DFT (PBEsol) predicts that the band of the Si-H stretch of SiH2 bonded to two O (2 modes per cell) at the reacting site after the step O-SiH2I* + H2O → O-SiH2(OH)* + HI (earlier: SiH2I2 binds at O-H and loses I as HI) on α-cristobalite SiO₂(101) surface with 4.9 single silanol groups per nm² (cell area 1.6 nm²) (remark: not checked against measurements; the product may have lower forms) has a per-cell infrared absorption intensity for light polarized normal to the surface of 48 km/mol.
rev-vdW-DF2 predicts that the band of the antisymmetric Si-H stretch of SiH2 bonded to C and Si (one mode per cell) at the reacting site after the step Si2H6(g) → Si2H5* + H* (at the two atoms of one dimer (bare Si and bare C)) on clean Si(001)-2×1 (2.4 nm² cell) (remark: not checked against measurements; the product may have lower forms) has a per-cell infrared absorption intensity for light polarized normal to the surface of 0.8 km/mol.